At the r²SCAN on HSE06 geometries level, the W-Mg pair (W(Hf)–Mg(Hf)) in ordered Hf0.5Zr0.5O2 (Pc) (polar orthorhombic phase, Hf and Zr in alternate (001) planes, charge -1, spin 1/2, about C1 symmetry, nucleus: O with 1 W at 1.92 Å and 2 Zr at 2.11 to 2.19 Å, 1.92 Å from the atom with the most spin) (remark: the sign means little, as η is near 1) shows a ¹⁷O nuclear quadrupole coupling e²Qq/h of 2.45 MHz.
According to r²SCAN on HSE06 geometries, Ga on Al's site next to a vacancy of O in α-Al2O3 (R-3c) (charge -1, spin 1/2, about C1 symmetry, nucleus: O with 3 Al at 1.75 to 1.85 Å, 2.56 Å from the atom with the most spin) has a ¹⁷O nuclear quadrupole coupling e²Qq/h of 2.96 MHz and a net unpaired spin inside the atomic Voronoi polyhedron of 0.082 electrons.
According to r²SCAN on HSE06 geometries, Pd on Zr's site in monoclinic ZrO2 (P21/c) (charge -1, spin 1/2, about C1 symmetry, nucleus: O with 1 Pd at 2.14 Å and 3 Zr at 2.16 to 2.27 Å, 2.14 Å from the atom with the most spin) has a ¹⁷O nuclear quadrupole coupling e²Qq/h of -3.63 MHz and a net unpaired spin inside the atomic Voronoi polyhedron of 0.013 electrons.
At the r²SCAN on HSE06 geometries level, the N-N pair (N(O)–N(O)) in hafnium orthosilicate (HfSiO4) (I41/amd) (charge +1, spin 1/2, about C1 symmetry, nucleus: O with 1 Si at 1.61 Å and 2 Hf at 2.13 to 2.30 Å, 2.83 Å from the atom with the most spin) (remark: a lower, rearranged state exists; the sign means little, as η is near 1) shows a ¹⁷O nuclear quadrupole coupling e²Qq/h of -2.65 MHz.
At the r²SCAN on HSE06 geometries level, the Ti-Sc pair (Ti(Mg)–Sc(Mg)) in magnesia (MgO) (Fm-3m) (charge 0, spin 3/2, about C2v symmetry, nucleus: O with 4 Mg at 2.01 to 2.14 Å, 1 Sc at 2.12 Å and 1 Ti at 2.17 Å, 2.17 Å from the atom with the most spin, mean of 2 alike) shows a ¹⁷O nuclear quadrupole coupling e²Qq/h of 0.59 MHz and a net unpaired spin inside the atomic Voronoi polyhedron of 0.088 electrons.
According to r²SCAN on HSE06 geometries, the O-Sn pair (O(i)–Sn(Ga)) in beta-gallium(III) oxide (charge 0, spin 1/2, on the Ga site with 6 O at a mean 2.00 Å, about C1 symmetry, nucleus: O with 2 Ga at 2.01 to 2.22 Å, 2 O at 2.11 to 2.15 Å and 1 Sn at 2.20 Å, part of the defect and with the most spin) (remark: this charge is never the stable one) has a ¹⁷O nuclear quadrupole coupling e²Qq/h of -8.61 MHz and a net unpaired spin inside the atomic Voronoi polyhedron of 0.611 electrons.
At the r²SCAN on HSE06 geometries level, the Zr-Y pair (Zr(Hf)–Y(Hf)) in ferroelectric orthorhombic hafnia (charge +1, spin 1, about C1 symmetry, nucleus: O with 3 Hf at 2.13 to 2.27 Å and 1 O at 2.34 Å, with the most spin) (remark: the electron may be partly the host's own) shows a ¹⁷O nuclear quadrupole coupling e²Qq/h of -7.48 MHz and a net unpaired spin inside the atomic Voronoi polyhedron of 0.522 electrons.
According to PBEsol on HSE06 geometries, a W-on-Ti substitution (W(Ti)) in rutile titania (P42/mnm) (charge 0, spin 1, about Cs symmetry, nucleus: O with 2 Ti at 1.95 to 2.00 Å and 1 W at 1.99 Å, 4.6 Å from the atom with the most spin, mean of 2 alike) (remark: the sign means little, as η is near 1) has a ¹⁷O nuclear quadrupole coupling e²Qq/h of 1.50 MHz.
At the r²SCAN on HSE06 geometries level, a Mo-on-Sn substitution (Mo(Sn)) in rutile stannic oxide (charge +1, spin 1/2, about D2h symmetry, nucleus: O with 1 Mo at 1.99 Å and 2 Sn at 2.10 to 2.11 Å, 1.99 Å from the atom with the most spin, mean of 4 alike) shows a ¹⁷O nuclear quadrupole coupling e²Qq/h of 3.47 MHz and a net unpaired spin inside the atomic Voronoi polyhedron of 0.024 electrons.
At the r²SCAN on HSE06 geometries level, the S-Li pair (S(O)–Li(Zn)) in wurtzite zinc(II) oxide (P63mc) (charge 0, spin 1/2, about Cs symmetry, nucleus: O with 1 Li at 1.87 Å and 3 Zn at 1.94 to 1.95 Å, 3.19 Å from the atom with the most spin, mean of 2 alike) (remark: this charge is never the stable one) shows a ¹⁷O nuclear quadrupole coupling e²Qq/h of 2.84 MHz and a net unpaired spin inside the atomic Voronoi polyhedron of 0.055 electrons.
According to r²SCAN on HSE06 geometries, the Hf-As pair (Hf(Si)–As(Si)) in alpha-quartz silicon dioxide (charge 0, spin 1/2, about C1 symmetry, nucleus: O with 1 Si at 1.63 Å, 1 As at 1.86 Å and 1 Hf at 2.84 Å, 1.86 Å from the atom with the most spin) (remark: this charge is never the stable one) has a ¹⁷O nuclear quadrupole coupling e²Qq/h of -5.58 MHz and a net unpaired spin inside the atomic Voronoi polyhedron of 0.229 electrons.